formula & symmetry & system & method & second-best-axis μ_n at 600 K computed with AMSET [cm²/(V s)] & polar optical phonon (POP) fraction of intrinsic electron scattering at 600 K [%] & polar optical phonon scattering rate of electrons in the pure crystal at 600 K [per ps] & electron drift mobility μ computed using AMSET at a carrier density of 10¹⁹ cm⁻³ and 600 K [cm²/(V s)] & electrical conductivity at an electron concentration of 10¹⁹ cm⁻³ and 600 K (AMSET) [S/cm] & n-type PF_max at 600 K (AMSET, best axis) [μW/(cm K²)] \\
\hline
MgSb2 & I4122 & temperature: 600, carriers: electrons, doping: 19 & r2SCAN meta-GGA & 129 & 83 & 47.9 & 89 & 142 & 51.5 \\
trigonal CaIr2P2 & No. 154 & temperature: 600, carriers: electrons, doping: 19 & r2SCAN meta-GGA & 26 & 80 & 44.4 & 26 & 85 & 98.9 \\
rhombohedral Zn3BeS4 & No. 160 & temperature: 600, carriers: electrons, doping: 19 & r2SCAN meta-GGA & 64 & 95 & 98.4 & 44 & 70 & 11.5 \\
trigonal Sr2Bi2Te5 & No. 164 & temperature: 600, carriers: electrons, doping: 19 & r2SCAN meta-GGA & 35 & 98 & 166.4 & 22 & 36 & 2.8 \\